Computed values

crystal; symmetry; case; functional; remark; result
atomic I adsorbed on Ni/Si-terminated NiSi(111) precovered with 1.9 (Cp) per nm²; -; lateral cell area: 1.54 nm²; optB88-vdW//rev-vdW-DF2; "the same calculation in rev-vdW-DF2 missed its lab check on clean surfaces; the clean surface's cell may differ in width"; change in adsorption energy relative to the clean surface (positive = weaker binding) -0.17 eV
gas-phase ligand exchange Ti(N(CH3)2)2Cl2 + AlH3 → TiH(N(CH3)2)Cl2 + AlH2(N(CH3)2); -; -; collision-limit rate theory on PW6B95-D3(BJ)//ωB97X-D3(BJ); "not checked against measurements; no saddle was found, and the real rate may be far lower; the pair may be trapped as a complex"; "decadic logarithm of an upper limit on the reaction rate constant in cm³ per molecule per second at 100 °C in the high-pressure limit -12.4; decadic logarithm of an upper limit on the reaction rate constant in cm³ per molecule per second at 200 °C in the high-pressure limit -11.4; decadic logarithm of an upper limit on the reaction rate constant in cm³ per molecule per second at 300 °C in the high-pressure limit -10.7; decadic logarithm of an upper limit on the reaction rate constant in cm³ per molecule per second at 400 °C in the high-pressure limit -10.3"
gaseous Cu(vtms)⁺; -; singlet, rearranged, cation of: (vinyltrimethylsilane)copper; ωB97X-D3(BJ); -; ZPVE 4.228 eV
InP; -; indium-site lead (Pb_In); r2SCAN+rVV10; this charge state isn't settled; "d_min(Pb–P), q = 0 2.68 Å; Pb off-site displacement, q = 0 0.07 Å"
Ti(C2H5)F3* dissociation to Ti(C2H4)F3* + H* on the (110) face of the γ phase of TiAl, Al-terminated; -; -; harmonic transition-state theory on RPBE//rev-vdW-DF2; the barrier may be too low, as DFT didn't follow the whole path; "lg(k_fwd/s⁻¹) at 200 °C 6.7; lg(k_fwd/s⁻¹) at 300 °C 7.8; lg(k_fwd/s⁻¹) at 400 °C 8.6; log10 of the backward rate constant in site⁻¹ s⁻¹ at 300 °C and unit coverages 10.5"
a-In-Ga-Zn-O (In:Ga:Zn = 4:2:3) containing an H_i defect; -; in charge state +1, bonded as H–O(Zn)2(In) with O–Zn 2.03, 2.05 Å and O–In 2.26 Å, next O 2.06 Å from H; r2SCAN; "a learned potential made the glass; this method's wavenumbers just missed their lab check"; "harmonic O-H stretching frequency 3478 cm⁻¹; interatomic distance of the O–H bond 0.979 Å; Bader charge of H 0.59 e"
bare Mo(110) slab; -; "surface Mo atom (bonded to H and 10 Mo, and to C of the adsorbate; level with the adsorbate-free surface's top heavy atom; one of 2 alike) beside the adsorbed product of the step C5H5* → C5H4* + H* (earlier: Cp is adsorbed alone), surface coverage 0.89 nm⁻²"; r2SCAN ΔSCF on r2SCAN+rVV10 geometries; "its lab check passed, but had no case like this; the product may have lower forms"; "Fermi-referenced Mo 3d5/2 XPS binding energy calibrated to a single measured peak 227.60 eV; molybdenum 3d5/2 core-electron binding energy shift (ΔCEBE) from the same level in the substrate -0.30 eV; initial-state contribution to the Mo 3d5/2 core-level shift relative to the substrate peak -0.17 eV; screening component of the substrate-referenced molybdenum 3d5/2 binding-energy shift -0.13 eV"
AlHI2 on the Al-terminated (100) surface of RuAl; -; -; rev-vdW-DF2; -; "minimum bond length from adsorbed-species aluminum to surface ruthenium 2.50 Å; shortest adsorbate-surface Al-Al bond length 2.55 Å; minimum bond length from adsorbed-species hydrogen to surface aluminum 1.78 Å; minimum bond length from adsorbed-species iodine to surface aluminum 2.98 Å; Al-H bond length of the adsorbed species 1.74 Å; Al-I bond length of the adsorbed species 2.63 Å"
gas-phase dissociative electron attachment e⁻ + MoCp(allyl)(CO) → Mo(allyl)(CO) + Cp⁻; -; -; B2GP-PLYP-D3(BJ)//ωB97X-D3(BJ); "not checked against measurements; a ground state's spin is unsure; spin-contaminated"; minimum energy thermochemically required for the reaction at 0 K 2.99 eV
a-Ga-Zn-O (cation ratio Ga:Zn = 2:1); -; "Ga atom (bonded to 4 O; 2.26 Å from the defect) at an O vacancy (charge 0; the missing O was bonded to 3 Ga; nearest metals Ga at 1.4 Å, Ga at 1.6 Å, Ga at 2.3 Å, Ga at 3.4 Å and Zn at 3.4 Å)"; r2SCAN; "such values missed their lab check; a learned potential made the glass"; "⁷¹Ga quadrupole coupling C_Q (eQV_zz/h) 30.1 MHz; electric field gradient asymmetry parameter 0.72"
fluorine interstitial in low-density a-InGaZnO4 with a density of 5.24 g cm⁻³; -; site occupied as fluoride at defect charge -1, F shared by two Zn cations 1.96 and 1.98 Å away, electron chemical potential at the CBM, ½F2 reference state; r2SCAN; "a learned potential made the glass; not checked against measurements; one site in one model"; energy of formation for charge state -1 -3.45 eV
Au; -; substitutional gallium impurity (Ga_Au); r2SCAN; the same calculation in PBEsol missed its lab check; "defect relaxation volume -1.6 Å3; slope of the defect formation energy versus biaxial strain in the (111) plane (tensile positive) 8 meV/%; strain derivative of the defect formation energy under uniaxial tension along [100] 1 meV/%"
gaseous AlF3⁺; -; doublet, cation of: aluminium trifluoride; ωB97X-D3(BJ); -; "vibrational wavenumber in the harmonic approximation (mode 1 out of 6, lowest first) 156 cm⁻¹; vibrational wavenumber in the harmonic approximation (mode 2 out of 6, lowest first) 194 cm⁻¹; vibrational wavenumber in the harmonic approximation (mode 3 out of 6, lowest first) 334 cm⁻¹; vibrational wavenumber in the harmonic approximation (mode 4 out of 6, lowest first) 518 cm⁻¹; vibrational wavenumber in the harmonic approximation (mode 5 out of 6, lowest first) 667 cm⁻¹; vibrational wavenumber in the harmonic approximation (mode 6 out of 6, lowest first) 1080 cm⁻¹"
aqueous Ge-O scission with HCl as the etching species (GeCl2(OH)-OGeH3 cluster for GeO2); -; 1 M pre-complexed etchant, +3 explicit H2O, associative route; ωB97M-V/SMD//B3LYP-D4; "this method missed its lab check; the change with temperature is unreliable"; "overall free-energy barrier ΔG‡ (80 °C, largest climb from the reactants or any earlier minimum) 47.5 kJ/mol; log10 k (Eyring, per bond, k in s⁻¹, 80 °C, 1 M preassociated etchant) 5.8"
4H-SiC; -; oxygen-boron pair (O_C–B_C), 4H polytype, charge 0, spin 1/2, on the hexagonal site of C and the quasi-cubic site of C, about Cs symmetry, nucleus: O with 3 Si at 1.81 to 1.88 Å, part of the defect, 2.63 Å from the atom with the most spin; PBEsol on HSE06 geometries; -; "¹⁷O A_iso -170 MHz; oxygen-17 anisotropic hyperfine constant b, defined by A∥ = a + 2b -8.76 MHz; ¹⁷O NQCC 5.62 MHz; Voronoi atomic spin population ρ 0.101 electrons"
amorphous Si3N4 with 4.3 NH2 and 4.3 NH per 100 Å² of surface; -; "reaction N-H* + Mo(NtBu)2(NMe2)2 → N-Mo(NtBu)2(NMe2)* + HNMe2 (Mo(NtBu)2(NMe2)2 = bis(tert-butylimido)bis(dimethylamido)molybdenum) at a full inhibitor layer of acetic acid (bound by AcOH + NH2* → C2H3O2* + NH3; 4.3 per nm²), slab cell with a surface area of 1.16 nm²"; r2SCAN+rVV10; "an unconfirmed saddle; one patch of a glass that a learned potential made; the slab has a lower form"; "min of the two reacting H-N distances at the TS 1.04 Å; longer active H-N distance in the transition state 1.86 Å; min of the two reacting Mo-N distances at the TS 2.24 Å; longer active Mo-N distance in the transition state 2.93 Å"
La interstitial in hydrogenated amorphous silicon (a-Si:H, 10 at.% H); -; total charge +2, E_F halfway between the band edges, sample mean over cells with the metal at each cell's lowest-energy site; HSE06 on r2SCAN geometries; "not checked against measurements; a learned potential made the glass; charge or spin leaves the guest in some cells; an electronic state is unsure; the glass settled further in some cells"; formation energy with μ_La set to the energy of an isolated La atom -5.08 eV
alpha-Al2O3; R-3c, rhombohedral; rhodium interstitial (Rh_i), μ_tot(q = -1) = 0 μB, μ_tot(q = -2) = 1 μB; HSE06; the same atoms are lower as another defect; "ΔQ in the one-dimensional configuration coordinate diagram (-1/-2) 3.65 amu^½ Å; peak atomic displacement for the -1/-2 charge-state pair 0.26 Å"
product complex of the gas-phase reaction SiCl(CH3)3 + Si(OH)3(Si(OH)3) → Si(CH3)3(Si(OH)3) + SiCl(OH)3; -; "singlet; second reactant: a molecular model of an oxygen vacancy, which is an Si-Si bond; surface modeled: silica"; PW6B95-D3(BJ)//ωB97X-D3(BJ); not checked against measurements; H_rel (298 K, separated reactants as zero) -37.7 kJ/mol
cation-deficient wurtzite GaN with 2.08% of cation sites vacant to compensate Si on 6.25% of cation sites; -; fully relaxed, single Ga44Si3N48 SQS; r2SCAN; the same calculation in r2SCAN+rVV10 missed its lab check; "high-frequency relative permittivity ε_∞ perpendicular to c 5.28; ε_∞,∥ 5.44"
isolated H adatom on an unsupported MoSi2N4 monolayer; -; -; r2SCAN+rVV10; "depends on the cell's size; not checked against measurements"; binding energy of the free neutral atom to the sheet (positive if bound) 0.62 eV
HfO2 (polar orthorhombic Pca2₁) doped with Al on 6.25% of the cation sublattice and charge-balanced by vacancies on 1.56% of O sites; -; lattice-matched to the polar phase's (111) plane under +3% biaxial strain, own minimum-energy orientation, cation disorder from a single Hf30Al2O63 SQS; PBEsol; "not checked against measurements; the best-oriented polar phase is strongly distorted"; "shortest lattice parameter of the pseudocubic cell 5.064 Å; intermediate edge length of the pseudocubic cell 5.107 Å; pseudocubic long-axis length 5.217 Å"
α-quartz SiO2; -; germanium-carbon pair (Ge_Si–C_Si), charge +1, spin 1/2, about C1 symmetry, nucleus: O with 1 Si at 1.66 Å, with the most spin; HSE06; -; p-orbital spin population in the atom's PAW sphere 0.720 electrons
tetragonal (P42/nmc) HfO2 with In on 3.12% of the cation sites and Nb on 3.12% of the cation sites; -; stress-free, one quasi-random Hf30InNbO64 cell; PBEsol; not checked against measurements; "shortest lattice parameter of the pseudocubic cell 5.047 Å; intermediate edge length of the pseudocubic cell 5.049 Å; pseudocubic long-axis length 5.181 Å"